MnRh4Zn3 (space group Pmmm) was studied in DFT (r2SCAN), where its magnetic moment equals 0.50 μB/atom.